DFT results

Within r²SCAN, an H atom (neighbours In at 1.85 Å (which has 5 O), In at 2.05 Å (5 O), In at 2.13 Å (6 O); nearest O at 2.39 and 2.40 Å) at interstitial H (charge -1; as H on metal; nearest metals In at 1.8 Å, In at 2.0 Å, In at 2.1 Å, Ga at 3.2 Å and In at 3.5 Å) in amorphous oxide of In and Ga in the atomic ratio 2:1 (remark: such values missed their lab check, which had only other elements; a learned potential made the glass; usually not the lowest form at this charge; the sign means little, as η is near 1) is found to have a ²H QCC (C_Q) of -0.044 MHz and an EFG asymmetry parameter η of 0.89.

Within LAK on r2SCAN geometries, an O atom (bonded to 2 Ga and 2 Zn; 2.85 Å from the defect) at an O vacancy (charge 0; the missing O was bonded to 2 Ga and 1 Zn; nearest metals Ga at 1.5 Å, Ga at 1.6 Å, Zn at 2.4 Å, Zn at 3.1 Å and Ga at 3.2 Å) in amorphous oxide of Ga and Zn in the atomic ratio 2:1 (remark: such values missed their lab check; a learned potential made the glass) is found to have an oxygen-17 quadrupolar coupling C_Q of -2.73 MHz.

The recoil ejection of Ru from the surface of Ru(0001), with a quarter layer of O in hcp hollows (2×2) (surface-normal outward recoil, Er = 9.66 eV, Ru with 10 Ru-Ru / 1 Ru-O bonds to the surface, 1.14 Å below the topmost atom, lateral cell 1.01 nm², 0 K, one trajectory) was studied in r2SCAN molecular dynamics, where its potential energy gained by the system at time 127.47 fs equals 8.04 eV and its potential energy gained by the system at time 163.47 fs equals 8.38 eV.

An In atom (bonded to 6 O; 4.00 Å from the defect) at an O vacancy holding two H (charge 0; as two H on metals; the missing O was bonded to 3 In and 1 Zn; nearest metals In at 2.1 Å, In at 2.1 Å, Zn at 2.3 Å, In at 2.5 Å and Zn at 2.9 Å) in amorphous In-Ga-Zn-O (In:Ga:Zn = 3:1:1) was studied in LAK on r2SCAN geometries (remark: such values missed their lab check, which had only other elements; a learned potential made the glass), where its ¹¹⁵In nuclear quadrupole coupling constant (C_Q) equals -404 MHz.

A Re atom occupying a Ga lattice site (Re_{Ga}) in wurtzite GaN [P6₃mc] (charge +1, spin 1/2, about Cs symmetry, nucleus: N with 1 Re at 1.93 Å and 3 Ga at 1.98 to 2.00 Å, 1.93 Å from the atom with the most spin, mean of 2 alike) was studied in HSE06, where its smallest-magnitude principal value of the ¹⁴N hyperfine tensor equals 3.05 MHz, its ¹⁴N HFC principal value Aii (second largest in magnitude) equals -4.38 MHz, its principal ¹⁴N hyperfine coupling constant of largest magnitude equals -5.08 MHz and its core spin-polarisation contribution to the ¹⁴N Fermi contact term equals -1.40 MHz.

Mg diffusion along the Σ19 (331)[1-10] symmetric tilt grain boundary in fcc Al was studied in r²SCAN (remark: this method missed its lab check), where its segregation energy relative to the most stable site in bulk Al (negative = favourable) equals -0.27 eV.

The etch step (*O)3Si(CH3) + HF(g) + HF(g) → (*O)2SiF(CH3) + *OH + HF(g) (HF breaking the Si-O back bond, with a second HF as the proton's relay) on Si-CH₃-terminated α-cristobalite SiO₂(101) at 4.9 groups nm⁻² (supercell cross-section 1.63 nm²) was studied in r2SCAN+rVV10, where its zero-point vibrational energy (ZPVE) correction to the coadsorption energy of the two unreacted molecules equals 0.16 eV and its vibrational zero-point energy of the separated products relative to that of the separated reactants equals 0.13 eV.

Within HSE06 ΔSCF on r2SCAN+rVV10 geometries, a C atom (bonded to H and 2 O) of intact adsorbed HCOOH on OH-terminated m-HfO₂(001) (7.6 bridging OH nm⁻²) (surface coverage 0.95 nm⁻²) (remark: not checked against measurements; at best metastable, as a reacted form is lower; less sure, as electrons probably drifted into a level that the hole pulls down) is found to have a C 1s XPS peak shift on the binding-energy scale (zero at C bonded to H and 2 O in gas-phase HCOOH) of -0.97 eV.